DFT results

crystal & case & method & remark & monolayer thickness d between the uppermost atoms of the uncoated substrate and of the molecules, neglecting H [Å] \\
\hline
Si(111), with one H on each top Si atom & ordered monolayer of the alkene C4H8 (Si-H* + R-CH=CH2 → Si-CH2CH2R*, R = ethyl), 5.21 molecules per nm², 2 per cell & rev-vdW-DF2 & this kind of calculation missed its lab check & 5.4 \\
bare Ru(0001) & ordered monolayer of the sulfonic acid C12H26O3S (R-SO3H → RSO3* + ½ H2, R = dodecyl), 4.54 molecules per nm², 2 per cell & rev-vdW-DF2 & this kind of calculation missed its lab check & 14.9 \\